Simulation summary

compound & symmetry & case & theory & remark & result \\
\hline
Y2AgCd & P4/mmm, no. 123 & +3.6% biaxial strain in (001), no Poisson relaxation & MACE-MPA-0 (machine-learned potential) & - & strain-induced change in total energy 24.67 meV/atom; half-trace of the in-plane stress tensor (compression negative) 4.041 GPa \\
Sc2GaAlN4 & I-4, no. 82 & under uniaxial strain of +1.5% in the [110] direction & MACE-MPA-0 (machine-learned potential) & - & strain-induced change in total energy 1.035 meV/atom; uniaxial stress (tension positive) 1.662 GPa \\
YVO4 (yttrium orthovanadate) & I41/amd, no. 141 & -2% isotropic strain within the (100) plane & DFT (PBEsol) & doubtful: two programs disagree under PBEsol & strain-induced change in total energy 11.89 meV/atom \\
manganese aluminum boride MAB phase & - & -1.2% isotropic strain within the (001) plane & PET-OMat-S (machine-learned potential) & - & strain-induced change in total energy 4.115 meV/atom; half-trace of the in-plane stress tensor (compression negative) -6.133 GPa \\